AlZr6Sn (space group P-6m2); PBEsol; bulk modulus 109 GPa
In7Sn2 (space group P-31m); HSE12s; bulk modulus 44 GPa
O6RuSr2Zn (space group C2/m); PBEsol; bulk modulus 147 GPa
Ba4ClSbTe2 (space group I4/mmm); PBEsol; bulk modulus 29 GPa
AsBi3Nb3Ta (space group Pmm2); PET-OMat-S (machine-learned potential); bulk modulus 118 GPa
C2SiTi2W (space group P63/mmc); PET-OMat-S (machine-learned potential); bulk modulus 207 GPa
BiCaPd (space group F-43m); PBEsol; bulk modulus 65 GPa
AgCd2GaS4 (space group I-42m); PET-OMat-S (machine-learned potential); bulk modulus 56 GPa
BeLiSb (space group P4/nmm); PET-MAD-S 1.6 (machine-learned potential); bulk modulus 52 GPa
HfMgPtRh (space group I-4m2); PET-OMat-S (machine-learned potential); bulk modulus 159 GPa
HfK2O6Ta (space group Fm-3m); HSE06; bulk modulus 176 GPa
BeZnSnSiAs4 (space group I-4); PBEsol; bulk modulus 70 GPa
LiCuGa2Se4 (space group I-42m); PET-OMat-S (machine-learned potential); bulk modulus 48 GPa
ordered Zr0.5Ti0.5SnC2 (space group P3m1); PET-OMat-S (machine-learned potential); bulk modulus 131 GPa
Ni4SnY (space group Cmmm); HSE06; bulk modulus 140 GPa
MgPd2Pt (space group P4/mmm); LDA; bulk modulus 188 GPa
ordered Hg0.5Cd0.5S0.5Te0.5 (space group P3m1); PET-OMAD-S (machine-learned potential); bulk modulus 47 GPa
Hf4InRh (space group P4/mmm); PBEsol; bulk modulus 127 GPa
Al6N3PAs2 (space group P31m); PBEsol; bulk modulus 108 GPa
Al2PdSe4 (space group P-42m); PBEsol; bulk modulus 42 GPa
ordered Rb0.5K1.5NaAs (space group P3m1); PET-OMat-S (machine-learned potential); bulk modulus 14 GPa
Mn2FeGe (space group P4/mmm); PBEsol; bulk modulus 210 GPa
BiCsF6Hg (space group P312); PBEsol; bulk modulus 21 GPa
LiS8Y5 (space group I-4); MACE-MPA-0 (machine-learned potential); bulk modulus 74 GPa
HfZr2CN2 (space group Immm); PBEsol; bulk modulus 261 GPa
Al3Ga4NP6 (space group R3m); PET-MAD-S 1.6 (machine-learned potential); bulk modulus 89 GPa
ordered SrGe2Sb1.5As0.5 (space group Cm); PET-OMAD-S (machine-learned potential); bulk modulus 45 GPa
Cd2STe (space group P3m1); PBEsol; bulk modulus 48 GPa
HgMg3S2Te2 (space group P3m1); MACE-MPA-0 (machine-learned potential); bulk modulus 40 GPa
ordered CaPdRuSi1.5Ge0.5 (space group C2); PBEsol; bulk modulus 125 GPa
Ca3N6TiZr2 (space group C2/m); MACE-MPA-0 (machine-learned potential); bulk modulus 159 GPa
BaCa3Se4 (space group P4/mmm); PBEsol; bulk modulus 47 GPa